| compound | space group | case | functional | remark | result |
|---|---|---|---|---|---|
| Pb3SnTe4 | R-3m, rhombohedral | substitutional Se impurity at the Te site (next to 3 Pb and 3 Sn), 1 in 16 | hybrid DFT (HSE06) | doubtful: it includes the strain energy of another functional's geometry | substitution energy -0.2 eV |
| L12 Cu3Pt | - | substitutional Li impurity at the Cu site, 1 in 24 | DFT (r2SCAN) | - | density of states within about 0.4 eV of the Fermi level 0.443 states/eV per atom |
| MoO8TiV2 | Immm, orthorhombic | (010)-oriented surface, 9.8 Å film | DFT-LDA | - | density of states within about 0.2 eV of the Fermi level 0.546 states/eV per atom; spin polarisation near the Fermi level 30.44 %; largest spin moment on one atom 1.554 μB |
| CuGaMn | - | film with its surfaces parallel to the (11-20) planes, about 8 Å thick | DFT (PBEsol) | - | work function 4.6 eV |
| VPd3 | Pm-3m | - | DFT-LDA | - | density of states within about 0.4 eV of the Fermi level 1.031 states/eV per atom; spin polarisation near the Fermi level 68.67 %; largest spin moment on one atom 1.141 μB |
| CoRh2Sc4Zn | R-3m, rhombohedral | substitutional La impurity at the Sc site (next to 1 Co, 4 Rh, 6 Sc and 3 Zn), 1 in 16 | HISS | - | density of states within about 0.4 eV of the Fermi level 0.377 states/eV per atom |
| Ga8InZn6 | R-3, rhombohedral | neutral Ga vacancy defect (next to 6 Ga, 1 In and 3 Zn), 30-atom cell | DFT (PBEsol) | - | density of states within about 0.4 eV of the Fermi level 0.346 states/eV per atom |
| Cu2HfP2 | P-3m1, trigonal | (10-11)-oriented surface, 8.6 Å film | DFT (r2SCAN) | - | surface energy 1.8 J/m2 |
| TaCo4Cu | F-43m | Au substituting for Cu, 1 in 4 | DFT (PBEsol) | - | density of states within about 0.4 eV of the Fermi level 1.270 states/eV per atom; spin polarisation near the Fermi level -45.52 %; net spin moment of the cell 10.93 μB; largest spin moment on one atom 0.802 μB |
| Al6CoGa2 | P-62m, hexagonal | (10-10)-oriented surface, 17.8 Å film | DFT-LDA | doubtful: it includes the strain energy of another functional's geometry | surface energy 1.1 J/m2 |
| Ir3W | Pm-3m, cubic | substitutional Ta impurity at the W site, 1 in 8 | PET-MAD-S 1.6 (machine-learned potential) | - | substitution energy -1.8 eV |
| Al2GaTi3 | C2/m, monoclinic | - | DFT (PBEsol) | - | density of states within about 0.2 eV of the Fermi level 0.857 states/eV per atom |